DFT results

alpha-Al2O3 (R-3c), (01-12) surface, ending in O over Al | r2SCAN | surface energy σ 1.94 J/m2 [experiment: Al2O3 (R-3c): mean surface energy = 1 J/m² (from equilibrium with liquid nickel, sessile drop)]
Ti6Ge5 (Ibam), (010) surface, ending in half a plane of Ge over Ti | r2SCAN | surface energy σ 1.59 J/m2
NH4Sn(SO4)F (P2_1/c, No. 14), (100) slab, outermost layer F (out of HSF), subsurface Sn, H, O, NHO2, HS (out of HSF) and H | r2SCAN+rVV10 | surface energy σ 0.36 J/m2
C14H14Cl2N4Zn (P2_1, No. 4), (10-1) slab, outermost layer H, subsurface H | r2SCAN+rVV10 | surface energy σ 0.11 J/m2
EuCuP (P6_3/mmc, No. 194), (10-11) slab, outermost layer a half layer of Eu, subsurface Cu | r2SCAN | surface energy σ 1.11 J/m2
silver manganese phosphate (AgMnPO4) (P-1, No. 2), (011) slab, outermost layer 4 O, subsurface Mn | r2SCAN+U | surface energy σ 0.61 J/m2
Mg2Ta2O7 (P-1, No. 2), (100) slab, outermost layer Mg, subsurface O | r2SCAN | surface energy σ 0.99 J/m2
Sb4Te3 (R-3m, No. 166), (0001) slab, outermost layer Te, subsurface Sb, Te, Sb, Te and Sb | r2SCAN+rVV10 | surface energy σ 0.16 J/m2